Simulation summary

Crystal  Symmetry  System  Theory  Remark  Result
Sc2BiSe  R-3m  (10-10) surface, 3.4 Å film  r2SCAN+D3(BJ)  doubtful: it includes the strain energy of another functional's geometry  specific surface energy 1.14 J m-2
WIr2Ga  -  (110)-oriented film, thickness ≈ 10 Å, Sn substituted for the outermost Ga  PBEsol  -  average nearest-neighbor distance 2.598 Å; thickness d from the bottommost to the topmost atom 9.304 Å; nearest-neighbour separation between a substitutional atom and the host film 2.726 Å
In4Ga4S3Se5  P3m1  neutral S-on-Se antisite (site 1 of 5), 48-atom cell  r2SCAN+D3(BJ)  -  mean outward NN displacement Δr around the defect -0.039 Å; maximum atomic displacement in the host lattice 0.042 Å
RbLiBr2  P4/nmm  (001) surface, 9.6 Å film  HSE06+BSE  -  lowest direct exciton binding energy 1.305 eV; lowest dipole-allowed exciton energy 4.083 eV
Au3Ag3Al2  P-62m  -  EAM (force field)  -  volume per atom 17.4 Å³/atom
BaPtZn  P63/mmc  point defect In_Zn, 1/12 substitution  r2SCAN  -  substitution energy E_sub 0.11 eV
K2SnSe3  P-1  neutral point defect Se_i, supercell of 36 atoms  r2SCAN+rVV10  -  computed largest gap near EF 1.732 eV; computed HOMO-LUMO gap 1.732 eV
Ti2MoAu  P4/mmm  (110) surface, 9.1 Å film  PBEsol  -  E_vac − EF 4.47 eV
Hf2PdNi3Al2  P3m1  (11-20) surface, 4.1 Å film  r2SCAN  -  average nearest-neighbor distance 2.450 Å; distance between the top and bottom atomic planes of the slab 2.381 Å; shortest interatomic contact 2.399 Å
ZrGeO4  I41/a  Bi substituting for Zr, 25% Bi  r2SCAN  -  unit-cell parameter a 4.905 Å; lattice constant c 10.78 Å; average nearest-neighbor distance at the 8-coordinate dopant site 2.319 Å; relative variation of the volume per atom 3.116 %
VHf2S6  P-31m  -  rVV10  -  density of states within about 0.4 eV of the Fermi energy 0.431 states/eV per atom; spin polarisation near the Fermi level 85.74 %; highest spin magnetic moment among all atomic sites 1.075 Bohr magnetons
H4Hg2N2BrCl  Pmm2  -  HSE06+D3  -  computed electronic band gap 3.57 eV